Crystal, Symmetry, experiment, Functional, Result
Zr3Si4Te4, P4mm, -, "the learned potential PET-MAD, at its own relaxed structure and not DFT's", "V0 (MLIP-relaxed structure) 24.99 Å³ per atom; MLIP formation energy (MLIP-relaxed structures) -0.557 eV/atom; ML-potential decomposition energy (negative if stable, all structures relaxed with the same potential) 231 meV per atom"
NiPrH3, Cmcm, -, r2SCAN, mass density 6.21 g/cm^3; energy relative to the most stable decomposition products 62 meV per atom; DOS at the Fermi level 0.32 per eV per atom
BCl3 at T = 100 °C, -, -, B3LYP-D3(BJ) saddle energies with OrbMol vibrations in transition-state theory and a hole-coating simulation, "log₁₀ of the exposure P·t required to coat the hole, in Pa·s 1.59"
SrYNi4, F-43m, -, r2SCAN, average volume per atom 16 Å³ per atom
AlAuLa, Pnma, -, r2SCAN, average volume per atom 23 Å³ per atom
melilite-type Al2Ca2GeO7, -, -, r2SCAN, mass density 3.44 g/cm^3; energy relative to the most stable decomposition products 39 meV per atom; E_coh per atom 5.91 eV/atom
zinc telluride, -, density = 5.636 g/cm³ (300 K), r²SCAN+D4, mass density 5.68 g/cm^3; energy relative to the most stable decomposition products -381 meV per atom
Ac4KAsTe4, R-3m, -, r2SCAN, E_f -1.8 eV/atom
ditellurium iodide, P4/nmm, -, r²SCAN+rVV10, E_f 0.0 eV/atom
Sn2Sb2O3F12, R-3c, -, HSE06+D3, calculated Eg (direct) 4.13 eV; mass density 5.06 g/cm^3; energy relative to the most stable decomposition products 74 meV per atom
TlAsSe2, P1, -, HSE06, calculated Eg (direct) 1.89 eV
delafossite copper(I) gallium oxide, R-3m, density = 6.034 g/cm³ (X-ray), r²SCAN+rVV10, mass density 6.33 g/cm^3; energy relative to the most stable decomposition products -14 meV per atom; E_coh per atom 4.74 eV/atom